First-principles data

Zr2In3Al3 (P-4m2, tetragonal) / DFT-PBE / average DOS within approximately ±0.4 eV of the Fermi level: 0.487 states/eV per atom
TaNbAl6 (C2/m, monoclinic), tin atom occupying an aluminum lattice site (site 3 of 7), doped with 8.33% tin / DFT-PBEsol / average DOS within approximately ±0.4 eV of the Fermi level: 0.248 states/eV per atom
MgRuSn4 (I4/mcm, tetragonal) / DFT-PBE (remark: doubtful) / average DOS within approximately ±0.4 eV of the Fermi level: 0.235 states/eV per atom
Ti3CrN4 (P4/mmm, tetragonal), neutral antisite chromium on the titanium sublattice (site 2 of 2), 32-atom supercell / DFT (LDA) / average DOS within approximately ±0.4 eV of the Fermi level: 0.480 states/eV per atom / spin polarization near E_F: -1.69 % / net spin magnetization integrated over the cell: 1.566 μ_B / highest spin magnetic moment among all atomic sites: 2.235 μ_B
hexagonal MoP, selenium atom occupying a phosphorus lattice site, -0.8% equibiaxial strain parallel to (0001), Se doping level 12.5% / DFT-PBEsol / average DOS within approximately ±0.4 eV of the Fermi level: 0.385 states/eV per atom
Mg14ZnAl (Amm2), neutral Mg vacancy (site 5 of 7), 32-atom cell / DFT-PBE / average DOS within approximately ±0.4 eV of the Fermi level: 0.412 states/eV per atom
GaSb (I-4m2, tetragonal) / DFT (LDA) / average DOS within approximately ±0.4 eV of the Fermi level: 0.399 states/eV per atom
MoVS4 (P-6m2, hexagonal), neutral vacant sulfur site (next to 3 V), 24-atom supercell / rev-vdW-DF2 / average DOS within approximately ±0.4 eV of the Fermi level: 0.246 states/eV per atom / net spin magnetization integrated over the cell: 0.001 μ_B / highest spin magnetic moment among all atomic sites: 0.000 μ_B
Ge4Si3C3 (Cm, monoclinic) / r2SCAN+D3(BJ) / average DOS within approximately ±0.4 eV of the Fermi level: 0.164 states/eV per atom
ZrTi (C2/m, monoclinic) / WC / average DOS within approximately ±0.4 eV of the Fermi level: 1.357 states/eV per atom
Si2CGe (P3m1), neutral Ge-on-Si antisite (3-fold site), 36-atom cell / DFT-PBE / average DOS within approximately ±0.4 eV of the Fermi level: 0.172 states/eV per atom
RuPtCu2Al8 (C222) / rSCAN / average DOS within approximately ±0.4 eV of the Fermi level: 0.396 states/eV per atom
PdNiSi2 (P21/m, monoclinic), gallium atom occupying a silicon lattice site (8-fold site), doped with 25% gallium / DFT-PBE / average DOS within approximately ±0.4 eV of the Fermi level: 0.267 states/eV per atom
2H-TaS2 (P63/mmc), Se substituting for S, 1 in 16 / optB88-vdW (remark: doubtful) / average DOS within approximately ±0.4 eV of the Fermi level: 0.609 states/eV per atom
Na2IrO3 (C2/m) / DFT-PBEsol / average DOS within approximately ±0.4 eV of the Fermi level: 0.480 states/eV per atom / spin polarization near E_F: -38.33 % / highest spin magnetic moment among all atomic sites: 0.438 μ_B [experiment: ordered moment 0.22 μB (for Ir, zigzag order, neutron diffraction)]
TiMoC2 (R-3m), neutral C vacancy, 28-atom cell / DFT-PBE / average DOS within approximately ±0.4 eV of the Fermi level: 0.382 states/eV per atom
BaSrRu2O6 (Amm2, orthorhombic), chlorine atom occupying an oxygen lattice site (site 2 of 4), 1 of 18 replaced / DFT-PBE / average DOS within approximately ±0.4 eV of the Fermi level: 0.569 states/eV per atom / spin polarization near E_F: -7.10 % / highest spin magnetic moment among all atomic sites: 0.598 μ_B
HfTa4C5 (R-3m, rhombohedral), oxygen atom occupying a carbon lattice site (site 1 of 3), 1 of 20 replaced / DFT-PBEsol / average DOS within approximately ±0.4 eV of the Fermi level: 0.284 states/eV per atom
CrMoN2 (P63/mmc), neutral Cr vacancy, 32-atom cell / revPBE / average DOS within approximately ±0.4 eV of the Fermi level: 0.521 states/eV per atom / spin polarization near E_F: 6.32 % / net spin magnetization integrated over the cell: 4.023 μ_B / highest spin magnetic moment among all atomic sites: 1.070 μ_B
Hf2TiC3 (P2/m, monoclinic), scandium atom occupying a hafnium lattice site (site 2 of 3), doped with 12.5% scandium / DFT-PBEsol / average DOS within approximately ±0.4 eV of the Fermi level: 0.175 states/eV per atom
TaNbC2 (R-3m, rhombohedral), neutral antisite niobium on the tantalum sublattice, 28-atom supercell / DFT-PBE / average DOS within approximately ±0.4 eV of the Fermi level: 0.335 states/eV per atom
Zr3Ag3In2 (Pmm2, orthorhombic) / DFT-PBE / average DOS within approximately ±0.4 eV of the Fermi level: 0.829 states/eV per atom
Ru2ZnGe (P4/mmm, tetragonal) / DFT (LDA) / average DOS within approximately ±0.4 eV of the Fermi level: 0.866 states/eV per atom
PdPt3SiGe3 (I4mm, tetragonal) / DFT-r2SCAN / average DOS within approximately ±0.4 eV of the Fermi level: 0.197 states/eV per atom / Pd4SiGe3–Pt4SiGe3 mixing energy (I4mm endmembers as reference): -1.514 meV per atom
HfZrN2 (P-3m1, trigonal), neutral vacant hafnium site (site 1 of 2), 36-atom supercell / DFT-PBE / average DOS within approximately ±0.4 eV of the Fermi level: 0.269 states/eV per atom
HfZrSe4 (R-3m, rhombohedral), neutral vacant zirconium site, 24-atom supercell / DFT-PBEsol / average DOS within approximately ±0.4 eV of the Fermi level: 0.213 states/eV per atom
PdCuGe4 (R-3m, rhombohedral) / optB86b-vdW / average DOS within approximately ±0.4 eV of the Fermi level: 0.405 states/eV per atom
CuBi2 (I4/mcm, tetragonal), platinum atom occupying a copper lattice site, 1 of 8 replaced / DFT-PBE / average DOS within approximately ±0.4 eV of the Fermi level: 0.492 states/eV per atom
Sn3SiGe2 (Imm2), As substituting for Ge (next to 2 Ge and 2 Sn), 25% As / vdW-DF-cx / average DOS within approximately ±0.4 eV of the Fermi level: 0.219 states/eV per atom
LaNi4Zn (P-6m2) / DFT-PBE (remark: doubtful) / average DOS within approximately ±0.4 eV of the Fermi level: 0.772 states/eV per atom
Mn3NiTe4 (P2/m, monoclinic), antimony atom occupying a tellurium lattice site (next to 5 Mn and 1 Ni), doped with 25% antimony / DFT-PBE / average DOS within approximately ±0.4 eV of the Fermi level: 0.692 states/eV per atom / spin polarization near E_F: -12.59 % / net spin magnetization integrated over the cell: 10.25 μ_B / highest spin magnetic moment among all atomic sites: 3.689 μ_B
TiSn2SSe5 (Cm, monoclinic), antimony atom occupying a tin lattice site (next to 1 S and 5 Se), 1 of 6 replaced / PBE+D3(BJ) / average DOS within approximately ±0.4 eV of the Fermi level: 0.279 states/eV per atom